Relaxed structures from a DFT study of interstitial H at the As core of the Frank partial of vacancy type in GaAs (F-43m)

They can include metastable forms and reference structures, such as a clean host or a free molecule. Learned potentials proposed many of the starting structures, and made any amorphous part.

The defect in the dipole's cell (As308Ga308H, charge -3), relaxed in r2SCAN:
617
Lattice="21.3215 -21.2769 -1.8854 20.0624 21.2769 1.9412 0 0 16.0337" pbc="T T T"
Ga 24.013 -14.372 0.046
As 24.03 -11.902 0.043
Ga 26.37 -11.089 0.017
As 26.329 -8.614 0.032
Ga 21.726 -7.777 0.048
Ga 28.555 -7.591 0.018
Ga 14.825 -7.423 0.036
Ga 7.863 -6.686 0.032
As 21.718 -5.329 0.043
As 28.508 -5.185 0.028
As 14.847 -4.998 0.021
Ga 24.019 -4.565 0.038
Ga 17.187 -4.357 0.041
As 7.9 -4.237 0.023
Ga 30.552 -3.862 0.043
Ga 10.266 -3.677 0.001
Ga 3.351 -3.006 0.016
As 24.101 -2.127 0.032
As 17.247 -1.935 0.039
Ga 29.53 -1.688 0.031
Ga 19.554 -1.193 0.036
Ga 26.357 -1.228 0.019
As 3.475 -0.527 0.016
As 37.713 -0.353 0.044
Ga 8.257 -0.021 0.016
As 19.125 -18.351 0.082
Ga 21.522 -17.598 0.083
As 21.634 -15.135 0.061
Ga 16.97 -14.117 0.068
As 17.027 -11.655 0.061
Ga 19.377 -10.968 0.058
Ga 12.444 -10.436 0.058
As 19.401 -8.518 0.052
As 12.459 -7.994 0.059
As 33.078 -7.406 0.054
Ga 35.281 -6.237 0.063
As 35.284 -3.714 0.054
Ga 37.645 -2.847 0.054
Ga 12.626 -0.88 0.121
As 12.731 1.448 0.78
As 9.613 9.984 1.927
As 21.039 17.536 1.949
Ga 27.546 -14.338 2.039
As 27.539 -11.816 2.044
Ga 22.866 -11.074 2.049
Ga 29.737 -10.588 2.014
As 22.873 -8.611 2.049
As 29.776 -8.119 2.04
Ga 25.187 -7.796 2.038
As 8.97 -7.611 2.042
Ga 11.335 -7.037 2.049
As 25.165 -5.337 2.039
As 11.345 -4.594 2.045
Ga 20.61 -4.475 2.048
Ga 27.413 -4.377 2.034
As 4.479 -3.892 2.025
Ga 6.865 -3.247 2.034
As 20.677 -2.035 2.042
As 27.72 -1.944 2.032
Ga 22.984 -1.269 2.037
Ga 16.112 -1.111 2.04
As 7.037 -0.755 2.037
As 34.067 -0.295 2.036
Ga 4.758 0.259 2.006
Ga 38.964 0.447 2.044
Ga 31.874 0.994 2.023
As 22.975 1.161 2.028
As 16.243 1.297 2.039
Ga 25.28 1.942 2.022
Ga 18.503 2.085 2.027
As 4.995 2.761 1.989
Ga 7.439 3.508 2.004
As 32.16 3.473 2.013
Ga 34.55 4.024 2.016
As 25.283 4.348 2.01
As 18.47 4.516 2.001
Ga 27.633 4.911 2.009
Ga 13.679 5.237 2.026
Ga 20.769 5.285 2
As 7.487 6.093 1.966
As 34.67 6.505 2.005
As 27.723 7.34 1.995
Ga 9.688 7.421 2.033
As 13.977 7.674 1.956
As 20.825 7.723 1.984
Ga 30.105 7.844 1.998
Ga 23.141 8.456 1.988
Ga 16.24 8.558 1.974
As 30.133 10.293 1.988
As 23.178 10.895 1.976
As 16.298 11.019 1.963
Ga 11.692 11.376 1.956
Ga 25.52 11.57 1.979
Ga 18.6 11.844 1.968
As 25.557 14.008 1.969
As 18.635 14.306 1.955
Ga 20.972 15.077 1.96
As 22.703 -18.427 2.092
Ga 17.956 -17.5 2.084
As 25.177 -15.175 2.061
As 18.094 -15.024 2.07
Ga 20.465 -14.296 2.066
As 20.519 -11.832 2.059
As 13.564 -11.357 2.061
Ga 15.919 -10.737 2.064
As 15.938 -8.29 2.06
Ga 18.284 -7.643 2.056
Ga 31.897 -6.743 2.055
As 18.296 -5.205 2.053
Ga 13.746 -4.202 2.054
As 31.886 -4.232 2.05
Ga 34.057 -2.917 2.05
As 13.784 -1.819 2.062
As 11.253 4.669 2.067
As 12.7 1.499 3.274
Ga 14.993 2.141 3.938
As 17.51 17.602 3.946
As 19.978 20.865 3.938
As 12.464 -7.978 4.045
Ga 28.539 -7.574 4.049
Ga 7.868 -6.673 4.048
As 21.721 -5.333 4.05
As 28.5 -5.172 4.046
Ga 24.024 -4.572 4.047
As 7.906 -4.218 4.047
Ga 3.356 -2.986 4.024
As 24.1 -2.132 4.043
Ga 29.528 -1.688 4.015
Ga 19.55 -1.184 4.042
Ga 26.355 -1.233 4.041
Ga 12.647 -0.82 3.993
As 3.484 -0.504 4.008
As 37.71 -0.355 4.044
Ga 8.283 0.048 4.038
Ga 1.164 0.377 3.997
As 30.534 0.502 4.032
Ga 35.365 0.518 4.029
As 26.386 1.147 4.037
Ga 21.838 2.002 4.03
As 8.559 2.565 4.026
As 35.629 3.044 4.023
Ga 11.007 3.264 4.017
Ga 3.79 3.62 3.976
As 28.729 4.108 4.033
As 21.879 4.437 4.01
As 15.037 4.542 3.955
Ga 31.121 4.47 4.029
Ga 24.189 5.176 4.026
Ga 17.323 5.344 3.989
As 10.91 6.867 4.033
As 31.22 6.922 4.008
Ga 33.589 7.466 4.011
As 24.259 7.602 3.991
As 17.407 7.777 3.975
Ga 26.602 8.252 3.978
Ga 12.796 8.36 3.976
Ga 19.705 8.566 3.987
As 26.641 10.679 3.977
As 12.91 10.789 3.966
As 19.742 11.014 3.975
Ga 29.018 11.22 3.99
Ga 15.138 11.804 3.966
Ga 22.066 11.769 3.979
As 22.111 14.221 3.968
As 15.16 14.278 3.954
Ga 24.464 14.923 3.975
Ga 17.475 15.134 3.957
Ga 19.88 18.389 3.95
As 19.122 -18.353 4.092
Ga 21.518 -17.6 4.094
As 21.617 -15.136 4.077
Ga 23.985 -14.369 4.067
Ga 16.974 -14.123 4.074
As 24.008 -11.9 4.063
As 17.032 -11.66 4.065
Ga 26.333 -11.07 4.051
Ga 19.384 -10.972 4.066
Ga 12.452 -10.421 4.057
As 26.317 -8.602 4.053
As 19.405 -8.521 4.059
Ga 21.731 -7.782 4.055
Ga 14.828 -7.405 4.079
As 33.071 -7.409 4.069
Ga 35.278 -6.244 4.067
As 14.843 -4.976 4.095
Ga 17.184 -4.343 4.058
Ga 30.551 -3.861 4.054
As 35.281 -3.719 4.054
Ga 10.27 -3.646 4.078
Ga 37.64 -2.85 4.06
As 17.243 -1.92 4.051
As 19.54 1.25 4.061
As 10.336 -1.267 4.563
Ga 28.604 1.819 4.79
Ga 9.554 7.592 5.85
As 7.412 6.175 5.934
As 14.002 7.557 5.943
As 9.543 10.072 5.943
As 8.989 -7.604 6.049
As 4.492 -3.87 6.028
Ga 6.87 -3.174 6.045
As 20.666 -2.043 6.048
As 27.733 -1.941 6.044
Ga 22.972 -1.277 6.044
Ga 16.131 -1.042 6.044
As 34.13 -0.324 6.045
Ga 4.725 0.298 6.012
Ga 31.934 0.874 6.032
As 22.93 1.153 6.032
Ga 25.206 1.906 6.028
Ga 18.343 2.102 6.038
As 4.976 2.795 5.987
As 32.159 3.409 6.021
Ga 7.404 3.599 5.993
Ga 34.537 4.014 6.026
As 25.318 4.333 6.015
As 18.446 4.531 6.011
Ga 27.654 5.048 6.013
Ga 13.847 5.101 6
Ga 20.755 5.276 6.01
As 34.672 6.496 6.016
As 27.71 7.441 6.002
As 20.838 7.718 5.986
Ga 30.11 7.864 6.006
Ga 16.245 8.518 5.988
Ga 23.152 8.46 5.993
As 30.143 10.31 5.997
As 23.186 10.899 5.983
As 16.29 10.986 5.968
Ga 11.681 11.378 5.958
Ga 25.532 11.557 5.989
Ga 18.592 11.836 5.976
As 25.566 14.003 5.98
As 18.631 14.299 5.963
Ga 20.972 15.079 5.968
As 21.042 17.54 5.958
As 22.703 -18.427 6.103
Ga 17.955 -17.498 6.094
As 25.16 -15.173 6.082
As 18.094 -15.021 6.084
Ga 20.465 -14.295 6.086
Ga 27.518 -14.333 6.052
As 20.519 -11.831 6.076
As 27.518 -11.814 6.069
As 13.561 -11.349 6.066
Ga 22.865 -11.073 6.076
Ga 15.924 -10.756 6.071
Ga 29.699 -10.57 6.064
As 22.87 -8.61 6.066
As 15.948 -8.317 6.066
As 29.77 -8.105 6.066
Ga 25.184 -7.795 6.066
Ga 18.288 -7.647 6.064
Ga 11.369 -7.073 6.059
Ga 31.895 -6.735 6.07
As 25.164 -5.336 6.056
As 18.299 -5.21 6.058
As 11.374 -4.647 6.056
Ga 20.611 -4.481 6.054
Ga 27.41 -4.373 6.055
As 31.886 -4.224 6.062
Ga 13.706 -3.995 6.067
Ga 34.073 -2.931 6.059
As 13.776 -1.544 6.082
As 6.997 -0.654 6.052
Ga 38.957 0.445 6.052
As 16.009 1.369 6.058
As 12.067 3.442 6.229
Ga 28.603 1.823 7.263
As 10.374 -1.221 7.496
As 10.676 6.932 7.862
Ga 12.826 8.218 7.938
As 12.879 10.688 7.948
As 19.976 20.865 7.945
Ga 7.878 -6.663 8.045
As 14.842 -4.971 8.033
As 7.925 -4.205 8.033
Ga 10.284 -3.605 8.02
Ga 3.359 -2.98 8.027
Ga 29.524 -1.682 8.048
Ga 26.355 -1.227 8.038
As 3.485 -0.496 8.02
Ga 8.374 0.146 8.013
Ga 1.163 0.377 8.01
As 30.531 0.508 8.031
As 26.386 1.153 8.024
As 19.541 1.252 8.014
Ga 21.838 2.004 8.031
As 8.602 2.796 8.011
As 35.63 3.044 8.031
Ga 3.789 3.624 7.989
As 28.727 4.116 8.001
Ga 10.704 4.398 8.017
As 21.881 4.439 8.016
As 15.089 4.529 8.046
Ga 31.121 4.47 8.009
Ga 24.191 5.178 8
Ga 17.359 5.347 8.042
As 31.22 6.922 8.008
Ga 33.587 7.471 8.015
As 24.262 7.606 8.002
As 17.449 7.779 7.981
Ga 26.606 8.254 8.023
Ga 19.737 8.575 7.988
As 26.646 10.683 8.003
As 19.755 11.023 7.978
Ga 29.022 11.226 8
Ga 15.112 11.761 7.961
Ga 22.078 11.779 7.984
As 22.121 14.233 7.974
As 15.145 14.251 7.957
Ga 24.474 14.941 7.976
Ga 17.464 15.121 7.962
As 17.502 17.593 7.952
Ga 19.876 18.387 7.957
As 19.123 -18.352 8.1
Ga 21.519 -17.598 8.105
As 21.629 -15.135 8.096
Ga 24.004 -14.369 8.104
Ga 16.974 -14.119 8.088
As 24.02 -11.901 8.089
As 17.031 -11.658 8.08
Ga 26.355 -11.086 8.103
Ga 19.381 -10.969 8.079
Ga 12.446 -10.428 8.073
As 26.322 -8.612 8.077
As 19.404 -8.518 8.071
As 12.461 -7.983 8.073
Ga 21.729 -7.778 8.07
Ga 28.539 -7.576 8.08
Ga 14.824 -7.403 8.051
As 33.076 -7.431 8.066
Ga 35.277 -6.253 8.075
As 21.72 -5.329 8.061
As 28.5 -5.173 8.065
Ga 24.021 -4.566 8.06
Ga 17.183 -4.335 8.054
Ga 30.546 -3.854 8.063
As 35.282 -3.725 8.068
Ga 37.64 -2.854 8.069
As 24.099 -2.127 8.05
As 17.234 -1.911 8.052
Ga 19.544 -1.183 8.05
Ga 12.644 -0.627 8.136
As 37.71 -0.357 8.06
Ga 35.366 0.518 8.057
Ga 14.934 2.125 8.174
As 12.595 1.735 8.832
Ga 9.466 7.576 9.835
As 14.079 7.672 9.95
Ga 11.698 11.345 9.949
Ga 13.737 -4.145 10.05
As 4.494 -3.875 10.031
Ga 6.881 -3.211 10.024
As 13.762 -1.751 10.039
As 7.067 -0.702 9.992
Ga 4.767 0.27 10.017
Ga 31.875 0.995 10.04
As 22.971 1.166 10.039
Ga 25.277 1.946 10.037
Ga 18.504 2.088 10.047
As 4.972 2.776 10.007
As 32.161 3.473 10.029
Ga 7.389 3.558 9.996
Ga 34.551 4.024 10.033
As 25.279 4.352 10.025
As 18.494 4.52 10.041
Ga 27.63 4.913 10.025
Ga 20.788 5.29 10.029
As 7.385 6.144 9.956
As 34.673 6.504 10.022
As 27.723 7.342 10.012
As 20.845 7.729 10.001
Ga 30.106 7.845 10.014
Ga 23.156 8.464 10.005
Ga 16.325 8.587 9.972
As 9.54 10.047 9.962
As 30.137 10.295 10.004
As 23.191 10.905 9.991
As 16.312 11.03 9.969
Ga 25.532 11.583 9.995
Ga 18.615 11.857 9.977
As 25.572 14.025 9.983
As 18.642 14.314 9.968
Ga 20.981 15.089 9.974
As 21.047 17.548 9.964
As 22.703 -18.43 10.112
Ga 17.956 -17.501 10.104
As 25.205 -15.185 10.114
As 18.093 -15.026 10.093
Ga 27.593 -14.362 10.11
Ga 20.464 -14.298 10.097
As 20.516 -11.833 10.085
As 27.58 -11.837 10.11
As 13.563 -11.356 10.073
Ga 22.86 -11.072 10.088
Ga 15.918 -10.734 10.077
As 22.87 -8.609 10.075
As 15.937 -8.286 10.068
As 29.79 -8.145 10.071
Ga 25.184 -7.793 10.079
As 8.976 -7.605 10.053
Ga 18.283 -7.637 10.069
Ga 11.338 -7.021 10.059
Ga 31.892 -6.741 10.064
As 25.163 -5.334 10.066
As 18.294 -5.198 10.062
As 11.345 -4.572 10.055
Ga 20.608 -4.47 10.062
Ga 27.408 -4.368 10.067
As 31.886 -4.23 10.059
Ga 34.057 -2.916 10.062
As 20.672 -2.03 10.054
As 27.718 -1.937 10.056
Ga 22.979 -1.264 10.052
Ga 16.104 -1.092 10.065
As 34.068 -0.295 10.051
Ga 38.964 0.447 10.058
As 16.243 1.313 10.055
Ga 13.976 5.267 10.07
Ga 29.81 -10.626 10.181
As 11.569 4.738 10.414
As 12.769 1.447 11.348
As 10.88 6.827 11.652
Ga 12.892 8.313 11.942
As 7.902 -4.225 12.042
Ga 3.353 -3 12.03
Ga 29.531 -1.69 12.029
Ga 12.632 -0.863 12.026
As 3.478 -0.522 12.006
Ga 8.277 -0.011 12.032
Ga 1.164 0.373 12.01
As 30.535 0.501 12.049
Ga 35.366 0.518 12.046
Ga 21.846 2.003 12.048
Ga 15.033 2.125 11.991
As 8.548 2.498 11.984
As 35.629 3.044 12.041
Ga 3.79 3.608 12.009
As 28.729 4.108 12.048
As 21.889 4.438 12.039
Ga 31.121 4.47 12.045
Ga 24.197 5.179 12.048
Ga 17.372 5.343 12.049
As 31.22 6.923 12.024
Ga 33.588 7.466 12.026
As 24.263 7.606 12.013
As 17.435 7.779 11.991
Ga 26.605 8.256 11.996
Ga 19.731 8.572 12.003
As 26.645 10.684 11.994
As 12.889 10.757 11.972
As 19.75 11.021 11.987
Ga 29.022 11.224 12.004
Ga 15.13 11.779 11.969
Ga 22.075 11.777 11.992
As 22.12 14.23 11.981
As 15.156 14.261 11.964
Ga 24.475 14.937 11.987
Ga 17.472 15.126 11.971
As 17.507 17.596 11.96
Ga 19.878 18.386 11.965
As 19.975 20.863 11.953
As 19.125 -18.352 12.112
Ga 21.522 -17.602 12.117
As 21.631 -15.138 12.102
Ga 24.008 -14.374 12.107
Ga 16.968 -14.123 12.091
As 24.02 -11.904 12.091
As 17.025 -11.66 12.079
Ga 26.355 -11.091 12.094
Ga 19.375 -10.969 12.083
Ga 12.451 -10.422 12.069
As 26.33 -8.615 12.078
As 19.399 -8.518 12.073
As 12.463 -7.98 12.053
Ga 21.724 -7.777 12.074
Ga 28.556 -7.587 12.078
Ga 14.824 -7.4 12.08
As 33.089 -7.374 12.065
Ga 7.864 -6.679 12.055
Ga 35.29 -6.226 12.075
As 21.716 -5.328 12.065
As 28.506 -5.182 12.067
As 14.841 -4.969 12.081
Ga 24.017 -4.563 12.065
Ga 17.185 -4.345 12.071
Ga 30.553 -3.864 12.068
Ga 10.268 -3.665 12.101
As 35.287 -3.707 12.065
Ga 37.646 -2.844 12.074
As 24.097 -2.125 12.058
As 17.242 -1.923 12.065
Ga 19.551 -1.186 12.059
Ga 26.353 -1.227 12.06
As 37.713 -0.35 12.06
As 19.55 1.247 12.075
As 26.385 1.152 12.052
Ga 11.021 2.999 12.061
As 15.087 4.524 12.083
As 10.327 -1.294 12.609
Ga 28.605 1.819 12.806
Ga 9.974 6.136 13.858
As 9.785 9.845 13.925
Ga 29.865 -10.671 13.984
As 4.47 -3.897 14.042
Ga 6.85 -3.234 14.047
As 6.964 -0.736 14.035
Ga 4.694 0.228 14.028
Ga 31.935 0.874 14.049
Ga 25.21 1.908 14.047
As 4.956 2.705 14.006
Ga 7.385 3.39 14.011
As 32.157 3.409 14.037
Ga 34.535 4.014 14.042
As 25.325 4.334 14.035
Ga 27.659 5.048 14.031
Ga 20.77 5.276 14.044
As 7.475 5.9 13.961
As 34.667 6.496 14.032
As 27.71 7.441 14.02
As 14.011 7.611 13.974
As 20.834 7.717 14.014
Ga 30.11 7.865 14.022
Ga 16.273 8.543 13.987
Ga 23.149 8.46 14.015
As 30.142 10.311 14.013
As 23.182 10.898 14.001
As 16.292 11.006 13.983
Ga 11.635 11.429 13.95
Ga 25.529 11.555 14.004
Ga 18.597 11.84 13.987
As 25.562 14.001 13.994
As 18.633 14.303 13.979
Ga 20.972 15.077 13.982
As 21.04 17.537 13.971
As 22.716 -18.43 14.121
Ga 17.953 -17.498 14.111
As 25.24 -15.189 14.087
As 18.089 -15.021 14.099
Ga 27.654 -14.384 14.093
Ga 20.459 -14.295 14.098
As 27.613 -11.854 14.06
As 20.513 -11.83 14.088
As 13.557 -11.349 14.082
Ga 22.857 -11.069 14.085
Ga 15.918 -10.755 14.083
As 22.868 -8.606 14.077
As 15.943 -8.315 14.073
As 29.81 -8.175 14.063
Ga 25.183 -7.788 14.071
As 8.979 -7.61 14.063
Ga 18.284 -7.65 14.078
Ga 11.365 -7.1 14.072
Ga 31.896 -6.747 14.076
As 25.163 -5.33 14.068
As 18.298 -5.215 14.072
As 11.375 -4.682 14.068
Ga 20.609 -4.482 14.07
Ga 27.411 -4.369 14.065
As 31.891 -4.23 14.074
Ga 13.715 -4.054 14.075
Ga 34.074 -2.933 14.074
As 20.668 -2.046 14.064
As 27.736 -1.939 14.058
As 13.787 -1.614 14.086
Ga 22.973 -1.276 14.061
Ga 16.139 -1.079 14.073
As 34.131 -0.325 14.061
Ga 38.961 0.447 14.069
As 22.935 1.153 14.05
As 16.049 1.336 14.082
Ga 18.377 2.091 14.061
As 11.501 4.168 14.12
As 18.463 4.521 14.063
Ga 13.811 5.171 14.062
Ga 28.605 1.821 15.279
As 10.326 -1.304 15.543
As 10.838 7.293 15.86
Ga 12.954 8.516 15.95
Ga 1.165 0.374 16.029
As 30.532 0.504 16.047
As 19.555 1.24 16.04
As 26.388 1.151 16.041
As 8.533 2.475 16.045
As 35.628 3.044 16.048
Ga 3.812 3.604 16.012
As 28.729 4.114 16.018
As 21.893 4.434 16.041
Ga 31.122 4.47 16.026
Ga 24.2 5.177 16.021
As 31.218 6.922 16.025
Ga 33.585 7.471 16.031
As 24.259 7.603 16.022
As 17.402 7.774 16.011
Ga 26.603 8.251 16.041
Ga 19.704 8.562 16.01
As 26.64 10.678 16.02
As 12.924 10.905 15.954
As 19.737 11.011 15.997
Ga 29.016 11.221 16.016
Ga 15.169 11.844 15.989
Ga 22.062 11.765 16.002
As 22.106 14.217 15.99
As 15.171 14.31 15.974
Ga 24.459 14.919 15.993
Ga 17.486 15.148 15.981
As 17.514 17.613 15.969
Ga 19.885 18.393 15.974
As 19.982 20.868 15.962
Ga 35.366 0.518 16.074
Ga 21.849 1.999 16.053
As 14.987 4.538 16.093
Ga 17.295 5.339 16.05
Ga 15.01 2.138 16.167
H 11.682 6.074 16.187
Ga 10.97 3.111 16.271
